First-principles data

According to r²SCAN, Eu2Sn2O7 (Fd-3m) has a one-dimensional rms displacement of Eu atoms at 298 K of 0.066 angstrom, a one-dimensional rms displacement of Sn atoms at 298 K of 0.053 angstrom and a one-dimensional rms displacement of O atoms at 298 K of 0.075 angstrom. According to r²SCAN+rVV10, Zn4TeSe3 (P-43m, #215) has a one-dimensional rms displacement of Zn atoms at 298 K of 0.117 angstrom, a one-dimensional rms displacement of Te atoms at 298 K of 0.100 angstrom and a one-dimensional rms displacement of Se atoms at 298 K of 0.100 angstrom.